| compound | symmetry | system | method | remark | result |
|---|---|---|---|---|---|
| L12-ordered CoPt3 | - | Co-site Pd, 1 in 8 | PBEsol | doubtful | net spin moment of the cell 21 μB |
| TlIn4I5 | Immm | neutral In interstitial, 30-atom cell | HSE06 | doubtful: the cells may differ in a second way, such as a distortion that only some of them made, so their differences needn't come from the stated change | calculated widest gap near the Fermi level 1.561 eV; calculated gap between filled and empty levels 0.000 eV |
| Gd2 O3 | - | film with its surfaces parallel to the (0001) planes, about 12 Å thick, with Se for the outermost O | LAK | - | magnetic moment 2.80 μB/atom |
| Na2 O6 Te1 Ti1 | No. 146 | - | DSH | - | calculated widest gap near the Fermi level 6.348 eV; calculated gap between filled and empty levels 6.348 eV |
| Ba4 O10 Ru3 | No. 64 | O-site N (site 1 of 4), 1 in 20 | r2SCAN | - | density of states within about 0.4 eV of the Fermi level 0.327 states/eV per atom; spin polarisation near the Fermi level -47.59 %; net spin moment of the cell 5 μB; largest spin moment on one atom 0.826 μB |
| ordered PtS1.5Se0.5 | No. 156 | neutral Cu interstitial defect, 36-atom cell, from the pure elements | r2SCAN+SOC | doubtful: it includes the strain energy of another functional's geometry | formation energy 1.30 eV |
| Mo1 Si1 V2 | No. 40 | (110) surface, 3.8 Å film | HSE06 | - | calculated band gap 0.00 eV |
| LaNiGe2 | Pnma | (001) surface, 10.5 Å film | r2SCAN+rVV10 | - | surface energy 1.44 J/m2 |
| Cl3 V1 | No. 148 | two-dimensional crystal, 2 layers | rev-vdW-DF2 | - | magnetic moment 0.50 μB/atom |
| TiTa5C3 | R3 | Zr substituting for Ta (site 2 of 3), 1 in 20 | HSE06 | - | density of states within about 0.4 eV of the Fermi level 0.372 states/eV per atom |
| Fe1 Mn1 Ni14 | No. 123 | neutral missing Ni atom (site 3 of 5), 32-atom cell, from the pure elements | MACE-MPA-0 (machine-learned potential) | - | formation energy 1.73 eV |
| CdO | Fm-3m | Ge substituting for Cd, 1 in 16 | r2SCAN | - | density of states within about 0.4 eV of the Fermi level 0.061 states/eV per atom |
| ordered Cd0.125Hg0.125Zn0.75Te0.125Se0.875 | No. 8 | - | Stillinger-Weber (force field) | - | volume 24.7 Å³/atom |
| F1 N1 Sr2 | - | film with its surfaces parallel to the (001) planes, about 13 Å thick | HSE06 | - | ionization potential 2.90 eV |
| Pd5 Zn1 | No. 189 | neutral missing Pd atom (next to 9 Pd and 3 Zn), 36-atom cell, Pd-rich | HSE06 | doubtful: it includes the strain energy of another functional's geometry | formation energy 1.00 eV |
| Ga4 Pt1 Rh3 Sr2 | No. 115 | neutral missing Ga atom (site 2 of 3), 30-atom cell, from the pure elements | HSE06 | doubtful: it includes the strain energy of another functional's geometry | formation energy 2.14 eV |